Q: What does PET-OMAD-S+D3(BJ) (machine-learned potential) give for tetragonal Ba$_{5}$Se$_{4}$Te [I4/m]?
A: The volume is 35.1 Å³/atom.

Task: estimate the N12-SX result for a sheet of HfZrTi2Se8 (+1% uniaxial strain in its plane, at right angles to a shortest lattice vector).
Answer: electron affinity 5.02 eV

Q: What does HSE03 give for Pt5Au [P4/mmm]?
A: The volume is 15.6 Å³/atom.

Q: What does PBEsol give for LiH3N3C3S3Cl [R3m]?
A: The formation energy is -0.28 eV/atom.

Q: What does PET-OMat-S (machine-learned potential) give for hexagonal MnNi$_{5}$ [P-62m]?
A: The shear modulus (Hill average) is 76.12 GPa, the Young's modulus (Hill average) is 184.3 GPa, the elastic constant C11 is 222.4 GPa, the elastic constant C12 is 73.99 GPa, the elastic constant C13 is 27.09 GPa and the elastic constant C33 is 253.7 GPa.

Task: estimate the MACE-MPA-0 (machine-learned potential) result for Pb5Cd2Se2Te5 [R3m].
Answer: volume 31.9 Å³/atom

Q: What does DD-RSH-CAM give for cubic LiCoC$_{4}$O$_{4}$ [P-43m] (P = 8 GPa)?
A: The theoretical band gap is 7.48 eV.

Q: What does HSE06+D3 give for monoclinic C$_{6}$H$_{12}$ [P2$_{1}$/c] (P = 1 GPa)?
A: The theoretical smallest direct gap is 8.443 eV.

Task: estimate the SCAN0 result for monoclinic Bi$_{2}$YS$_{4}$Cl [C2/m] (P = 1.5 GPa).
Answer: theoretical smallest direct gap 3.634 eV

Q: What does HSE06 give for BaNi2Si [R3m]?
A: The density of states within about 0.2 eV of the Fermi level is 0.635 states/eV per atom.

Task: estimate the r2SCAN+D3(BJ) result for monoclinic SnH$_{2}$F$_{2}$ [C2/c] (P = 4 GPa).
Answer: theoretical smallest direct gap 5.775 eV

Task: estimate the r2SCAN+rVV10 result for trigonal Sn$_{2}$Sc$_{2}$Te$_{5}$ [P-3m1].
Answer: formation energy -0.86 eV/atom

Q: What does MACE-MPA-0+D3(BJ) (machine-learned potential) give for LuInTe3 [Cmc21]?
A: The formation energy is -0.77 eV/atom.

Task: estimate the vdW-DF3-opt1 result for Ba3ZrTi2O9 [Cmmm] (at 6 GPa).
Answer: electron effective mass 0.60 m_e

Q: What does SevenNet-l3i5 (machine-learned potential) give for orthorhombic Ti$_{5}$NbNi$_{6}$ [Immm]?
A: The volume is 13.8 Å³/atom.

Q: What does r2SCAN give for orthorhombic Ta$_{2}$Si$_{2}$CGe$_{3}$ [Cmm2]?
A: The density is 7.725 g/cm³, the mean distance to the nearest neighbour is 2.178 Å, the lattice constant a is 5.297 Å, the lattice constant b is 8.063 Å, the lattice constant c is 6.521 Å and the mean distance from the Ta site to its 4 nearest neighbours is 2.576 Å.

Q: What does r2SCAN give for orthorhombic V$_{3}$PbC [Cmcm] (P = 16 GPa)?
A: The volume is 13.0 Å³/atom.

Task: estimate the r2SCAN result for tetragonal MgY$_{2}$SiN$_{4}$ [I-42m].
Answer: volume 14.3 Å³/atom

Q: What does r2SCAN give for triclinic Sc$_{3}$In$_{3}$Sb$_{2}$Se$_{4}$ [P-1]?
A: The formation energy is -1.03 eV/atom.

Task: estimate the HSE06 result for Cu2CdSiSe2Te2 [C2] (-2% uniaxial strain along [001]).
Answer: lattice constant a 12.82 Å, lattice constant b 6.006 Å, lattice constant c 5.826 Å, density 5.601 g/cm³, mean distance to the nearest neighbour 2.442 Å and shortest distance from Te to its first shell of neighbours 2.522 Å

Q: What does r2SCAN+rVV10 give for cubic CaMgCo$_{4}$ [F-43m] (under uniaxial strain of +1.5% in the [001] direction, other dimensions fixed)?
A: The density of states within about 0.2 eV of the Fermi level is 0.772 states/eV per atom, the spin polarisation near the Fermi level is -71.61 % and the largest spin moment on one atom is 1.729 μB.

Q: What does r2SCAN+D3(BJ) give for CuInBr4 [C2/m] (+2.4% biaxial strain in the (100) plane, other dimensions held)?
A: The mean distance to the nearest neighbour is 2.679 Å, the shortest distance from Cu to its first shell of neighbours is 2.695 Å and the longest distance from Cu to its first shell of neighbours is 2.735 Å.

Q: What does SevenNet-l3i5 (machine-learned potential) give for cubic CrGa$_{12}$ [Im-3]?
A: The shear modulus (Hill average) is 9.50 GPa, the Young's modulus (Hill average) is 27.00 GPa, the elastic constant C11 is 65.55 GPa, the elastic constant C12 is 52.82 GPa, the elastic constant C44 is 12.42 GPa and the Poisson's ratio (Hill average) is 0.421.

Task: estimate the PBEsol result for MnRu [Pm-3m] (on the lattice of MnFe).
Answer: mean distance to the nearest neighbour 2.401 Å and mean distance from the Ru site to its 8 nearest neighbours 2.401 Å

Q: What does LC-ωPBE give for rhombohedral ZnAs$_{2}$Te [R3m] (+1% biaxial strain parallel to (0001), zero out-of-plane strain) (remark: doubtful: the step to a band edge, which was taken from another method's bands, may not hold here)?
A: The theoretical band gap is 4.55 eV.

Task: estimate the SCAN+rVV10 result for orthorhombic TaMo$_{3}$S$_{8}$ [Imm2] (P = 3 GPa).
Answer: density of states within about 0.4 eV of the Fermi level 0.245 states/eV per atom

Task: estimate the HSE06 result for trigonal Ti$_{2}$Se$_{3}$Te [P3m1].
Answer: theoretical band gap 0.34 eV

Task: estimate the HSE06 result for monoclinic CaNa$_{2}$I$_{4}$ [C2/m].
Answer: theoretical smallest direct gap 4.467 eV

Task: estimate the PBEsol+DMFT result for V2InO6 [C2/m].
Answer: largest lasting moment of a d shell in the paramagnet 0.419 μB, largest instantaneous moment of a d shell 1.492 μB and mass enhancement of the quasiparticles 1.647

Q: What does r2SCAN give for cubic LiZrPdAl [F-43m]?
A: The lattice constant a is 6.339 Å, the density is 6.038 g/cm³ and the mean distance to the nearest neighbour is 2.745 Å.

Task: estimate the PBEsol result for trigonal RuIr [P-3m1] ((0001)-plane biaxial strain: -2%).
Answer: mean Fermi velocity 5.341 10⁵ m/s, energy relative to the unstrained cell 26.84 meV/atom and mean in-plane stress, positive in tension -16.30 GPa

Task: estimate the PBEsol result for trigonal Cd$_{2}$Zn$_{2}$S$_{3}$Se [P3m1].
Answer: lowest optical phonon at the zone centre (negative if imaginary) 34.81 cm⁻¹